{"formula": "Na2AcYTe2S2", "sg": "P2/m", "xc": "PET-OMat-S (machine-learned potential)", "remark": "doubtful: the cell and its end members may not have kept one structure", "energy relative to the composition-weighted average of Na₂AcYS₄ and Na₂AcYTe₄ in their P2/m forms [meV atom⁻¹]": 69.87}